DFT results

compound	space group	system	method	D(E) averaged from about 0.4 eV below to about 0.4 eV above E_F [states/eV per atom]
L12 AuCu3	Pm-3m, No. 221	-	r²SCAN+rVV10+SOC	0.286
tetragonal AlNi4PPd	P4/mmm, No. 123	Ga_Al defect, site fraction 1/4	rVV10	0.307